compound	space group	case	method	remark	result
Ti2Re2S7Te	Pm	-	HISS	-	computed Eg 0.00 eV
ordered In0.75Ga0.25As0.5Sb0.5	Amm2	(010) in-plane biaxial strain of -1%	r²SCAN	-	E_strain 2.010 meV/atom; half-trace of the in-plane stress tensor (compression negative) -1.048 GPa
CuHg2GaSe4	Ama2	-	mBEEF	doubtful: it includes the strain energy of another functional's geometry	energy per atom referenced to the I-4 atomic arrangement 9.339 meV/atom
HfPdSi	Pnma	(001) in-plane biaxial strain of -3%	PET-MAD-S 1.6 (machine-learned potential)	-	E_strain 29.69 meV/atom; half-trace of the in-plane stress tensor (compression negative) -10.36 GPa
UCdO4	R-3m	+3% biaxial strain in the (0001) plane	r²SCAN	-	out-of-plane strain normal to (0001) -3.801 %
CsInTlBi	R3m	-	MACE-MPA-0 (machine-learned potential)	-	V/N 43.5 Å^3/atom
LaMnSbO6	P312	-	mBEEF	-	average electron effective mass 1.36 m₀
Fe2Pd3Pt3	Fmmm	-	MACE-MPA-0 (machine-learned potential)	-	E_f -0.17 eV per atom
Zn3Al2S5Se	R3	-	PET-OMat-S (machine-learned potential)	-	compression modulus 47 GPa
C6H2F4 (tetrafluorobenzene)	P21/c	2 GPa	PET-OMat-S+D3(BJ) (machine-learned potential)	without LO-TO splitting	highest optical phonon frequency at Γ 3231 1/cm
MoCrIr6	P4/mmm	-4.5% uniaxial strain along [100]	PET-OMat-S (machine-learned potential)	-	E_strain 54.08 meV/atom; uniaxial stress σ (positive in tension) -28.58 GPa
PdS2F6	P-1	-	r²SCAN+rVV10	doubtful: it includes the strain energy of another functional's geometry	E_f -1.42 eV per atom